Simulation summary

According to PBEsol, Sc2BN3 [P-3m1] (remark: doubtful: the cell is unstable against strain in DFT) has a C11 of 176.9 GPa, a C12 of 407.0 GPa, a C13 of 125.3 GPa, a C33 of 479.5 GPa and a C44 of -19.70 GPa.